Calculated properties

[ωB97M-V/SMD//B3LYP-D4] transition state in the aqueous cleavage of the Ge-H bond of GeH2(SiH3)-H (a cluster model of SiGe) by HF2⁻ with NH4⁺, 3 further explicit waters, etchant at 1 mol/L, its parts already together, direct path with no adduct; at this point: Ge-F forms, Ge-H breaks and H transfer: Ge(central)–H(leaving) Wiberg index = 0.35, IAO partial charge of the central Ge = 0.53 e, intrinsic atomic orbital (IAO) charge of the departing hydrogen = -0.25 e, Wiberg bond index of the forming Ge–F bond = 0.36
[BEEF-vdW on rev-vdW-DF2 geometries] pristine (0001) facet of Co, ordered monolayer of the thiol C12H26S (R-SH → RS* + ½ H2, R = dodecyl), 5.44 × 10¹⁴ molecules/cm², 2 per cell (remark: this kind of calculation missed its lab check; such changes were mostly too negative): work function shift relative to the uncoated surface = -1.56 eV
[r²SCAN] amorphous GaZnO_x (Ga/Zn = 1/2), Zn atom (bonded to 4 O; 3.54 Å from the defect) at an O vacancy (charge +2; the missing O was bonded to 1 Ga and 3 Zn; nearest metals Ga at 1.8 Å, Zn at 2.2 Å, Zn at 2.3 Å, Zn at 2.3 Å and Zn at 3.1 Å) (remark: not checked against measurements; a learned potential made the glass; without the cell's charged background, about 0.2 eV higher per unit of positive charge; with the core hole its sign may differ): initial-state Zn 1s binding energy relative to the average for zinc in the defect-free film = 0.14 eV, defect-induced initial-state shift in the Zn 1s binding energy of the same atom = 0.09 eV
[transition-state theory on rev-vdW-DF2//r2SCAN+rVV10] β-Si₃N₄(0001) with NH₂ at 6.0 × 10¹⁴ cm⁻² and NH at 6.0 × 10¹⁴ cm⁻², reaction N-ZrCl(NH2)2* + NH3 → N-Zr(NH2)3* + HCl (co-reactant's ligand exchange; following N-H* + ZrCl4 → N-ZrCl3* + HCl and then N-ZrCl3* + NH3 → N-ZrCl2(NH2)* + HCl and then N-ZrCl2(NH2)* + NH3 → N-ZrCl(NH2)2* + HCl; the grafted Zr is bonded to one N and three NH2 of the surface), 1.50 nm² surface cell (remark: r2SCAN+rVV10 missed its lab check on barriers; the products lie above the transition state): log10 of the first-order rate constant in s⁻¹ for barrier crossing from the adsorbed state at 300 °C = 5.0, log10 of the first-order rate constant in s⁻¹ for barrier crossing from the adsorbed state at 400 °C = 6.0
[RPBE on r2SCAN+rVV10 geometries] TiN/Al₀.₆₇Sc₀.₃₃N/TiN stack in short circuit ((0001)-oriented wurtzite film, Ti-terminated (111) electrodes), 8 cation planes, ordered zigzag-chain alloy, strained rock-salt TiN (film lattice), abrupt monodomain, Ru replacing the metal of the top electrode's first plane, P toward the top interface (remark: the same calculation in HSE06 missed its lab check; the electrode is strained by up to 5.6%): n-type SBH (polarization away from the interface) = 0.56 eV, E_C − E_F at the interface that the polarisation points towards = 1.58 eV, Φ_p (P pointing away from the interface) = 2.44 eV, hole injection barrier at the electrode to which the polarization points = 1.42 eV
[DFT-LDA] silver-doped Hf₀.₅Zr₀.₅O₂, monoclinic P21/c polymorph, 6.25% cation-site substitution, 4.69% of O sites vacant as compensation, zero stress, one Hf₁₅Zr₁₅Ag₂O₆₁ special quasirandom structure (SQS) (remark: not checked against measurements): mean optical dielectric constant = 5.16
[LAK with a full core hole on r2SCAN geometries] amorphous indium gallium zinc oxide with an atomic ratio of In:Ga:Zn = 1:1:2, O atom (neighbours Zn at 1.89 Å (which has 4 O), Ga at 1.92 Å (4 O), Ga at 1.95 Å (4 O), Zn at 2.09 Å (4 O)), quenched, defect-free, sample ID 6, 1 eV broadening applied, energy calibrant: measured ZnO peak (remark: not checked against measurements; a learned potential made the glass): O K-edge XAS cross section at the maximum of the sole peak = 1.20 Mb
[r2SCAN-D4/SMD//B3LYP-D4] F⁻ attack on a Ge(OH)₂F-SiH₃ cluster representing SiGe with Ge–Si bond rupture in aqueous medium, 3 additional explicit water molecules, 1 M etchant, associative mechanism (remark: this method missed its lab check): Gibbs free energy of the first transition state (Ge-F bond formation) relative to the separated reactants at 25 °C = 4.2 kJ/mol
[r²SCAN] amorphous indium gallium zinc oxide with an atomic ratio of In:Ga:Zn = 5:1:6, Zn atom (bonded to 3 O at 1.88 to 1.89 Å), pristine structure from quench run 5 (remark: such values missed their lab check; a learned potential made the glass): zinc-67 quadrupolar coupling C_Q = 57.9 MHz, η (EFG) = 0.13
[HSE] alpha-quartz silica, vacancy–Mg complex (Va_O–Mg_Si), N↑ − N↓ equivalent to 0 μB at q = +2 and 1 μB at q = +1, higher-lying local minimum at q = +1 (remark: it has rearranged away from the named sites; a lower electronic state was found; an unsure charge correction; such values missed their lab check): relaxation energy in charge state +2, from the equilibrium geometry of charge state +1 = 3.22 eV, relaxation energy in charge state +1, from the equilibrium geometry of charge state +2 = 4.66 eV
[PBEsol (partly with r2SCAN force constants) + T-matrix and Boltzmann transport] w-indium nitride, Ta atom occupying an In lattice site, q = +2, defect density 1×10²⁰ cm⁻³, RTA at 300 K, without phonon-carrier scattering (remark: the same calculation in r2SCAN missed its lab check on dopants that give free carriers; the defect's scattering is probably a little low; from a small supercell, whose images affect the defect strongly; the host's gap nearly or wholly closes in this functional): frequency up to which the spectral thermal conductivity integrates to 50% of κ_lat = 1.8 THz, phonon mean free path Λ corresponding to a normalized cumulative thermal conductivity of 50% = 280 nm
[rev-vdW-DF2] sublimation 1/3 Sn3(Me)6S3(s) → SnC2H6S(g), molecular crystal, SG P21/c, 8 f.u./primitive cell (remark: this method missed its lab check on differences between like compounds): vibrational zero-point energy of the vapour relative to the solid = -5.2 kJ/mol
[DD-PBE0 on HSE06 geometries] hafnon (hafnium silicate), La–Al complex (La_Hf–Al_Si), charge -1, spin 1/2, about C1 symmetry, nucleus: Si with 4 O at 1.62 to 1.64 Å, 2.95 Å from the atom with the most spin (remark: the isotropic part lacks core polarization): isotropic hyperfine constant a(²⁹Si) = 6.12 MHz, anisotropic ²⁹Si hyperfine constant b (A∥ = a + 2b) = -0.49 MHz
[PBEsol on r2SCAN geometries] Mo2C (space group Pbcn), Na migration by the vacancy mechanism, on Mo's site, paired with a vacancy of Mo, axes a < c < b (remark: the same calculation in r2SCAN missed its lab check): extrinsic diffusion activation energy (fixed vacancy concentration) = 2.76 eV
[HSE06 ΔSCF on r2SCAN geometries] amorphous InZnO_x (In/Zn = 1/2), In atom (with a share of the trapped electrons; neighbours O at 2.16, 2.20, 2.21 and 2.39 Å; nearest metal Zn at 2.83 Å; 1.82 Å from the defect) at an O vacancy with one H 2.4 Å away (charge -1; as H on metal; the missing O was bonded to 2 In and 2 Zn; the metals nearest to the vacant site are In at 1.8 Å, Zn at 2.2 Å, In at 2.4 Å, Zn at 2.4 Å and Zn at 3.5 Å) (remark: not checked against measurements; a learned potential made the glass; it may ionize in a larger cell; metals trap two of the electrons, and in HSE06 such forms are almost never as stable as charge +1; without the cell's charged background, about 0.2 eV higher per unit of positive charge): In 3d core-level shift (CLS) from the mean In binding energy in the pristine film = -0.89 eV
[r2SCAN ΔSCF on r2SCAN+rVV10 geometries] clean (0001) surface of hexagonal La₂O₃, surface O atom (bonded to 4 La; 0.8 Å below the adsorbate-free surface's top heavy atom) beside reacted HF (split into F (on La) and H (on O)), adsorbate coverage of 0.83 per nm² (remark: its lab check passed, but had no case like this; the substrate's O line converged slowly; other products may be lower): O 1s core-level shift excluding final-state screening, relative to the same line of the substrate = -0.21 eV
[rev-vdW-DF2] N₂O(ads) → NO(ads) + N(ads) on acetylacetonate-covered Ru(0001) (2.5 ligands/nm²), 1.59 nm² cell, acac: acetylacetonate (remark: this method missed its lab check on clean surfaces' barriers; the clean surface's value is doubtful; the clean surface's cell may differ in width): ΔE_a,app (covered − clean), with gas-phase reference states = -0.02 eV
[rev-vdW-DF2] MoO₂Cl₂* → MoOCl₂* + O* on Mo(321) precovered with 7.2 CH₃/nm², 1.11 nm² surface supercell (remark: this method missed its lab check on clean surfaces' barriers; the saddle has no imaginary mode on a rigid slab; the layer rearranges into a higher form than its reference, and a lower one may exist; the search may have missed a lower arrangement of the layer): apparent activation barrier, referenced to the gas-phase reactant = -3.36 eV, ΔE_a,app (covered − clean), with gas-phase reference states = 2.53 eV
[GGA-PBEsol] cubic scandia (space group Ia3̄, No. 206), interstitial C, minimum-energy geometry along the jump path (remark: a rival form or path lies close; not checked against measurements): V_rel (q = -2, E_F = VBM) = 11.1 Å3, relaxation volume in charge state -2 with the Fermi level at the conduction band minimum = 9.1 Å3
[r²SCAN] rock salt Al0.75Sc0.25N with As on 4.17% of the anion sites, zero stress, one Al₃₆Sc₁₂N₄₆As₂ special quasirandom structure (SQS) (remark: the same calculation in HSE06 missed its lab check): calculated energy gap (counting any defect levels) = 1.18 eV
[r2SCAN with half a core hole] amorphous GaZnO_x (Ga/Zn = 2/1), O atom (neighbours Ga at 1.85 Å (which has 4 O), Ga at 1.85 Å (4 O), Zn at 2.02 Å (4 O)), quenched, defect-free, sample ID 4, 1 eV broadening applied, energy calibrant: measured ZnO peak (remark: not checked against measurements; a learned potential made the glass): maximum cross-section σ_max of the 1st of 3 O K-edge absorption peaks = 0.93 Mb, O K-edge absorption cross section at the 2nd of 3 peaks = 1.27 Mb, oxygen K-edge X-ray absorption cross section at peak 3 of 3 = 0.51 Mb
[r2SCAN+rVV10] CuCl(110), ligand transfer Cl* + Htfac → tfac* + HCl (tfac = trifluoroacetylacetonate), which hands tfac to a top Cu atom (originally bonded to 3 Cl), 1.60 nm² cell (remark: this method missed its lab check on barriers; no saddle was found; the whole slab distorted, so it may not be the real surface): E_a from the adsorbed state = 2.09 eV
[r²SCAN] amorphous InGaO_x (In/Ga = 3/1), In atom (bonded to 6 O at 2.05 to 2.45 Å), pristine structure from quench run 7 (remark: such values missed their lab check, which had only other elements; a learned potential made the glass): QCC C_Q for In-115 = -228 MHz, η (EFG) = 0.08
[RPBE on r2SCAN geometries] Ta (space group Im-3m), Co on Ta's site at the top of the slip by 1/2[1-11] on (110) (remark: not checked against measurements; this method finds another magnetic state): E_seg at the site nearest the fault plane, negative for binding = -0.030 eV